{"compound": "Zr adatom on a free-standing 1T-PtS₂ monolayer containing a single top-layer S vacancy", "method": "r2SCAN+rVV10", "remark": "not checked against measurements; assumes that the spin changes freely; at its deepest site the atom has taken the place of one Pt, which it pushed off; a lower state that displaces an atom of the sheet isn't counted", "barrier to pass through the sheet from its deepest site [eV]": 3.31}